{"formula": "orthorhombic CaSnO3(100) with a ZnF2(100) overlayer, coincidence cell 2", "xc": "r²SCAN+rVV10", "work of separation [J/m^2]": 1.93, "minimum atom–atom distance between film and substrate [Å]": 1.86, "interfacial dipole energy [eV]": 0.359}
{"formula": "Fd-3m Si(110) on Fm-3m Tl2PtCl6(110), fit 2", "xc": "r²SCAN+rVV10 with HSE06 band edges", "valence band offset Ev(Si) − Ev(Tl2PtCl6) [eV]": 1.65, "conduction band offset Ec(Si) − Ec(Tl2PtCl6) [eV]": 0.206}
{"formula": "Si(100) with a Cu(100) overlayer, coincidence cell 3", "xc": "r²SCAN+rVV10", "minimum atom–atom distance between film and substrate [Å]": 2.32, "interfacial dipole energy [eV]": -0.295}
{"formula": "KMgF3(110)/YInO3(11-20) heterointerface", "xc": "r²SCAN+rVV10 with HSE06 band edges", "valence band offset Ev(KMgF3) − Ev(YInO3) [eV]": -3.61, "conduction band offset Ec(KMgF3) − Ec(YInO3) [eV]": 2.61}
{"formula": "HgCdTe2(001) [zincblende (100)] with a TiN(100) overlayer", "xc": "r²SCAN+rVV10", "minimum atom–atom distance between film and substrate [Å]": 3.00, "interfacial dipole energy [eV]": -1.38}
{"formula": "ReTi on an amorphous Al2O3 substrate", "xc": "r²SCAN", "remark": "a learned potential made the glass; this method failed a lab check: effective work function on HfO₂", "EWF [eV]": 3.90}
{"formula": "NdRhO3(100) with an IrO2(100) overlayer", "xc": "r²SCAN+rVV10", "remark": "this method failed a lab check: work of separation", "work of separation [J/m^2]": 3.44}
{"formula": "Ba3As2O8(0001) with a LaB6(111) overlayer", "xc": "r²SCAN+rVV10", "remark": "this method failed a lab check: work of separation", "work of separation [J/m^2]": 0.719}
{"formula": "MoSi2 on Ge(111)", "xc": "r²SCAN", "interfacial energy [J/m^2]": 1.68}
{"formula": "Sc2S3(001)/La2Zr2O7(110) heterointerface", "xc": "r²SCAN+rVV10 with HSE06 band edges", "valence band offset Ev(Sc2S3) − Ev(La2Zr2O7) [eV]": 1.82, "conduction band offset Ec(Sc2S3) − Ec(La2Zr2O7) [eV]": -1.79}
{"formula": "CaMg2N2(0001)/cubic HfO2(111) heterointerface", "xc": "r²SCAN+rVV10 with HSE06 band edges", "valence band offset Ev(CaMg2N2) − Ev(HfO2) [eV]": 3.00, "conduction band offset Ec(CaMg2N2) − Ec(HfO2) [eV]": 0.871}
{"formula": "TiS3(10-1) with an YPtSb(110) overlayer", "xc": "r²SCAN+rVV10", "work of separation [J/m^2]": 1.31, "minimum atom–atom distance between film and substrate [Å]": 2.45, "interfacial dipole energy [eV]": -1.03}
{"formula": "spinel Cr2O4Zn", "xc": "r²SCAN", "maximum local magnetic moment [Bohr magnetons]": 2.40, "magnetisation μ0M [T]": 0.00, "E(lowest non-FM order) − E(FM) [meV per magnetic atom]": -38}
{"formula": "RhTa on an amorphous HfO2 substrate", "xc": "r²SCAN with HSE06 band edges", "remark": "a learned potential made the glass; doubtful", "Schottky barrier height for holes [eV]": 3.91}
{"formula": "Pm-3n Nb3Ge(110) on Pm-3m TmTl(110)", "xc": "r²SCAN+rVV10", "work of separation [J/m^2]": 2.91, "minimum atom–atom distance between film and substrate [Å]": 2.87, "work function of Nb3Ge minus that of TmTl [eV]": -0.186}
{"formula": "ThSe2(100)/Ge(100) heterointerface", "xc": "r²SCAN+rVV10 with HSE06 band edges", "valence band offset Ev(ThSe2) − Ev(Ge) [eV]": -1.28, "conduction band offset Ec(ThSe2) − Ec(Ge) [eV]": -0.896}
{"formula": "trigonal FeGa3Mn4 (0001) surface", "sg": "No. 162", "xc": "r²SCAN", "work function φ [eV]": 3.8}
{"formula": "GaAs(110) with a BaPdS2(010) overlayer", "xc": "r²SCAN+rVV10", "work of separation [J/m^2]": 0.536, "minimum atom–atom distance between film and substrate [Å]": 2.46, "interfacial dipole energy [eV]": -1.96}
{"formula": "CdBr2(0001) [4H polytype]/Si(110) heterointerface, coincidence cell 3", "xc": "r²SCAN+rVV10 with HSE06 band edges", "valence band offset Ev(CdBr2) − Ev(Si) [eV]": -2.54, "conduction band offset Ec(CdBr2) − Ec(Si) [eV]": 0.229}
{"formula": "Tb on AlGaSb2(110)", "xc": "r²SCAN with HSE06 band edges", "remark": "this method failed a lab check: a barrier's change between two contacts on one III–V crystal; this method failed a lab check: a barrier's change between two nitrides or other such compounds on Si or Ge; 4f levels left out", "Schottky barrier height for electrons [eV]": 0.316, "Schottky barrier height for holes [eV]": 0.532}
{"formula": "I41/amd Sn(110) on P63/mmc ScTe(10-10)", "xc": "r²SCAN+rVV10", "work of separation [J/m^2]": 0.647, "minimum atom–atom distance between film and substrate [Å]": 3.00, "work function of Sn minus that of ScTe [eV]": 0.944}
{"formula": "Cu2GeTe3(010) with an In(101) overlayer, coincidence cell 2", "xc": "r²SCAN+rVV10", "work of separation [J/m^2]": 0.594, "minimum atom–atom distance between film and substrate [Å]": 2.67, "work function of In minus that of Cu2GeTe3 [eV]": -0.712}
{"formula": "Ti3InN(111) with a Ta2N(0001) overlayer, coincidence cell 2", "xc": "r²SCAN+rVV10", "work of separation [J/m^2]": 5.06, "minimum atom–atom distance between film and substrate [Å]": 2.01, "work function of Ta2N minus that of Ti3InN [eV]": 0.336}
{"formula": "KNdS2(0001) with a Ni(111) overlayer", "xc": "r²SCAN+rVV10 with HSE06 band edges", "remark": "this method failed a lab check: a barrier's change between two metals on one substrate; 4f levels left out", "Schottky barrier height for electrons [eV]": 2.78, "Schottky barrier height for holes [eV]": 0.288}